Calculated properties

Formula, System, Functional, Remark, Result
gaseous PbMe4⁺, "doublet, cation of: tetramethyllead", ωB97X-D3(BJ), -, Pb partial atomic charge (Hirshfeld) 0.68 e; lowest Hirshfeld charge on a single methyl ligand 0.02 e; most positive Hirshfeld ligand charge q(CH3) 0.25 e; Hirshfeld atomic spin population of lead 0.16; lowest spin population on any one methyl ligand from Hirshfeld analysis 0.02; maximum Hirshfeld spin on an individual methyl ligand 0.78
a Si dangling bond (backed by three O) near the interface of SiO2 on Si0.75Ge0.25(110) strained to Si, "4.3 Å into the amorphous SiO2 from interface 2, total charge 0, reaction: Si• + H2O → Si-OH + H", r2SCAN, "one path at one site in one model; an end point may not be fully relaxed; only H's modes are counted, with one too many at the saddle; not checked against measurements", "ZPE correction to the forward barrier (H) 0.005 eV; ZPE(TS) − ZPE(initial state), D isotope 0.004 eV; ZPE(transition state) − ZPE(final state) for hydrogen 0.259 eV; ΔZPE‡_rev (D) 0.183 eV; zero-point energy contribution to ΔE of reaction, with hydrogen -0.254 eV; ZPE correction to the reaction energy (D) -0.180 eV"
"SiMe3(OEt) adsorbed on diamond(100)-(2×1), with one H on each dimer atom", "coverage 0.99 per nm², intact", RPBE-D3//r2SCAN+rVV10, not checked against measurements, "adsorption energy, negative when adsorption is favourable -0.50 eV"
"amorphous mixed oxide of indium, gallium and zinc in the atomic proportions 1:3:2", "O atom (neighbours Ga at 1.97 Å (which has 5 O), Ga at 2.01 Å (4 O), Zn at 2.03 Å (5 O), In at 2.14 Å (6 O); 2.66 Å from the defect) at an O vacancy (charge +1; the missing O was bonded to 1 In and 2 Ga; nearest metals Ga at 1.8 Å, Ga at 1.8 Å, In at 2.5 Å, Ga at 3.0 Å and Zn at 3.2 Å)", LAK on r2SCAN geometries, a learned potential made the glass; this form is never the stable one in HSE06, integrated s spin density within the atom's PAW sphere 0.004 electrons; p component of the local spin magnetization in the PAW sphere 0.049 electrons